First-principles data

r2SCAN meta-GGA run on Sc₄RuCu₂Ga (R3̄m, rhombohedral) (remark: metallic, and in good metals electrons carry most of the heat) finished: K/G = 2.09, speed of longitudinal sound waves = 5.46 km/s, transverse sound velocity = 2.95 km/s, Debye velocity = 3.29 km/s, Debye temperature = 380 K, κ_ph,min = 0.95 W/m-K
HSE06 hybrid DFT run on Li₂CuO₂ (C2/m, monoclinic) finished: calculated electronic band gap = 3.62 eV